V$_2$In (I4/mmm) was studied in HISS, where its Debye temperature Θ$_D$ from the average sound velocity equals 481.1 K.
Ti$_2$HfNi (P4/mmm) was studied in HSE06, where its Debye temperature Θ$_D$ from the average sound velocity equals 350.4 K.